Simulation summary

Calculations on VGa4 (Im-3m) (on the lattice of MnGa4) with PBEsol+DMFT yield a largest long-lived d-shell local moment in the paramagnetic state of 0.431 Bohr magnetons, a largest instantaneous d-shell magnetic moment of 1.807 Bohr magnetons and a mass enhancement m*/m of 1.302.
With PBEsol+DMFT, we obtain for Ti2CrPt9 (#123) (-2% (110) biaxial strain) a largest long-lived d-shell local moment in the paramagnetic state of 3.791 Bohr magnetons and a largest instantaneous d-shell magnetic moment of 3.968 Bohr magnetons.